According to HSE06 ΔSCF on r2SCAN+rVV10 geometries, a C atom (in C4F5; bonded to 2 C and F; C-C 1.35 to 1.43 Å, C-F 1.37 Å) of reacted hexafluorobutadiene (split into F (on Hf) and C4F5 (on O)) on hydroxyl-covered m-HfO2(-111) with terminal OH at 2.3/nm², bridging OH at 2.3/nm² and H2O at 2.3/nm² (coverage 0.76 per nm²) (remark: not checked against measurements; other products may be lower) has a core-level C 1s binding-energy shift relative to C bonded to 2 C and F in gaseous C4F6 of -2.81 eV.
At the HSE06 ΔSCF on r2SCAN+rVV10 geometries level, a C atom (in C5H9O2; bonded to H and 2 C) of reacted acetylacetone (enol) (turned into C5H9O2 (with H from the slab, on Si)) on α-cristobalite SiO2(101) slab with Si-H coverage of 4.9/nm² (coverage 0.61 per nm²) (remark: not checked against measurements; other products may be lower) shows a C 1s CLS vs. gaseous acetylacetone (C site bonded to H and 2 C) of -0.94 eV.